DFT results

rev-vdW-DF2 predicts that Hf(HBr)NBr adsorbed on Hf/N-terminated HfN(100) (remark: the program warned about an electronic state) has a minimum bond length from adsorbed-species hafnium to surface nitrogen of 2.17 Å, a shortest Hf(adsorbate)–Hf(surface) bond length of 3.00 Å, a minimum bond length from adsorbed-species bromine to surface hafnium of 2.83 Å, a minimum bond length from adsorbed-species nitrogen to surface hafnium of 2.00 Å, a longest Hf-Br bond length in the adsorbate of 2.67 Å and an intramolecular Br–H bond length of the adsorbed species of 1.67 Å.